Ti3Ir2CuGa2Al in Amm2 / DFT-PBEsol / volume 14.5 Å³ per atom